HSE06 run on CuMoO4 (Cmcm), +0.8% uniaxial strain along [100] finished: calculated bandgap = 3.48 eV
PBEsol run on VNi3 (R-3m, #166), keeping the NbNi3 lattice (remark: doubtful: the average over energy may be far from the value at the Fermi level itself, and can even change the other way) finished: DOS near E_F (about ±0.4 eV) = 1.251 states/eV per atom